Calculated properties

formula & space group & theory & shear modulus (Hill average) [GPa] & Young's modulus (Hill average) [GPa] \\
\hline
HfZr2TiSi4 & Pm, no. 6 & MACE-MPA-0 (machine-learned potential) & 101.4 & 249.9 \\